rhombohedral CS2 (R-3c), under 1 GPa by HSE06+D3 → theoretical band gap 3.78 eV
triclinic Cd2Mn2SSe3 (P1) by PBEsol+DMFT → maximum long-time d-shell magnetic moment in the paramagnetic phase 4.819 μB, instantaneous d-shell moment (maximum over sites) 4.837 μB